tetragonal NiCuAl2 [P4/mmm], uniaxial strain ε = +2% along [001] / r2SCAN meta-GGA / frequency of the lowest Γ-point optical mode (negative values denote imaginary frequencies) 153.6 1/cm
hexagonal AlBN2 [P-6m2], lattice fixed to that of GaBN2 / r2SCAN+rVV10 / calculated direct gap E_g,dir 2.888 eV